Simulation summary

Task: estimate the r²SCAN result for ordered Mg0.2Zn0.8Se0.4Te0.6 (No. 160).
Answer: harmonic mean of the directional hole effective masses 0.302 mₑ

Task: estimate the PBEsol0 result for rhombohedral bismuth ferrite (No. 161) ((0001) plane strained biaxially by -3%, remaining dimensions unchanged).
Answer: calculated band gap 4.2 eV

Q: What does PET-OMat-S+D3(BJ) (machine-learned potential) give for Al3InSe8 (Cm) (remark: doubtful: the cell and its end members may not have kept one structure)?
A: The enthalpy of mixing ΔH_mix from the C2/m end members InSe2 and AlSe2 is 19.84 meV per atom.

Q: What does HISS give for SrCa2LaRh (P4/mmm)?
A: The V/N is 38 Å³ per atom.